DFT results

At the r2SCANh level, monoclinic Mn11RhSe12 (C2/m) shows a calculated E_gap of 1.04 eV. According to r2SCAN, tetragonal Fe3Rh2Ga (P4/mmm) has a calculated E_gap of 0.00 eV. According to r2SCAN, rhombohedral CsSmS2 (R-3m) (remark: 4f levels left out) has a calculated E_gap of 2.49 eV. At the HSE06 level, monoclinic ZrO2 (P2_1/m) shows a calculated E_gap of 5.72 eV. In experiments on ZrO2 (phase not stated), the band gap is 5.8 eV (gate oxide).